Calculations on Zr₃TaV₄Ge₄ (space group I4mm) with r2SCAN+D3(BJ)-ATM yield a calculated bandgap of 0.00 eV. Calculations on InCu (space group P63/mmc) (at 10 GPa) with hybrid DFT (HSE06) yield a calculated bandgap of 0.00 eV. With DFT (LDA), we obtain for ordered Ga₀.₅Al₀.₅BP₂ (space group Pm) a calculated bandgap of 0.30 eV. Calculations on Nb2Ti3Ir (space group R-3m) (on the lattice of Zr2Ti3Ir) with DFT (r2SCAN) yield a calculated bandgap of 0.00 eV. With GW (G0W0@HSE06), we obtain for Cu₂Sc₂SO₃ (space group Cm) a calculated bandgap of 2.74 eV. With r2SCAN+D3(BJ), we obtain for V₃GaO₈ (space group Cm) (uniaxial [010] strain of -3.6%) (remark: doubtful: the gap is so narrow that the bands may be crossed or inverted) a calculated bandgap of 0.12 eV. Calculations on B2 cobalt monoaluminide ((111) in-plane biaxial strain of +3%, no out-of-plane cell relaxation) with DFT-PBEsol yield a calculated bandgap of 0.00 eV. As measured, unstrained CoAl (Pm-3m) has a band gap of 0 eV (metallic, no gap). With DFT-PBEsol, we obtain for Ca2SnGeP4 (space group I-4) a calculated bandgap of 0.75 eV. Calculations on SrZn2PtGe (space group I4mm) with DFT (r2SCAN) yield a calculated bandgap of 0.00 eV. With rev-vdW-DF2, we obtain for LaScSbTe (space group R3m) a calculated bandgap of 0.00 eV. Calculations on ordered In₁.₂₅Ga₀.₂₅Al₀.₅O₃ (space group P1) (ε_biax = +1% in the (100) plane) with r2SCAN+SOC yield a calculated bandgap of 2.39 eV. Calculations on CaFe₂Si₂ (space group I4/mmm) (uniaxial [100] strain of +2%) with hybrid DFT (HSE06) yield a calculated bandgap of 0.00 eV.